{"compound": "VSiC2", "space_group": "P3m1", "method": "PET-OMat-S (machine-learned potential)", "remark": "without LO-TO splitting", "maximum zone-center phonon frequency (no LO-TO splitting) [cm⁻¹]": 794}